Computed values

InTiBaSi2 (space group Cmmm) was studied in DFT-PBE, where its heat of formation equals -0.18 eV atom⁻¹.
Within TPSS, MoZrN2 (space group R-3m) (remark: doubtful: it includes the strain energy of another functional's geometry) is found to have a heat of formation of -1.00 eV atom⁻¹.
Mn3MgSe4 (space group P-4m2) was studied in SevenNet-0 (machine-learned potential), where its heat of formation equals -0.60 eV atom⁻¹.
Within DFT (LDA), Zn6HgCdS8 (space group P3m1) (remark: doubtful: it includes the strain energy of another functional's geometry) is found to have a heat of formation of -0.75 eV atom⁻¹.
ZnCdMgS3 (space group P3m1) was studied in DFT-PBE, where its heat of formation equals -0.93 eV atom⁻¹.
Within rev-vdW-DF2, MoSnSe3Te (space group P3m1) is found to have a heat of formation of -0.29 eV atom⁻¹.
Within DFT-PBEsol, Mo2C (space group Fd-3m) is found to have a heat of formation of -0.14 eV atom⁻¹. In the lab, Mo2C (phase not stated) shows a formation enthalpy of -10.9 kcal/mol (298 K).
Hf2ZrCN2 (space group I4mm) was studied in MACE-MPA-0 (machine-learned potential), where its heat of formation equals -1.59 eV atom⁻¹.
Within PET-MAD-S 1.6 (machine-learned potential), Cs2Pb2Cl3I3 (space group P-4m2) is found to have a heat of formation of -1.51 eV atom⁻¹.
In2SbBr (space group P-6m2) was studied in DFT (LDA), where its heat of formation equals -0.24 eV atom⁻¹.
Within MACE-MPA-0 (machine-learned potential), TiNbSrBaO6 (space group Pmmm) is found to have a heat of formation of -3.09 eV atom⁻¹.
Within WC, VNbC2 (space group R-3m) is found to have a heat of formation of -0.57 eV atom⁻¹.